- CO₂ adsorbate on non-crystalline SiO₂ with an areal density of 4.1 OH groups per nm², coverage 0.69 per nm², intact: ωB97M-V//r²SCAN+rVV10 (remark: the same calculation in r2SCAN+rVV10 missed its lab check; one small patch, and a learned potential made the glass; the surface is metastable, as it has a lower form; at best metastable, as a reacted form is lower in r2SCAN+rVV10) adsorption energy (negative if bound) -0.40 eV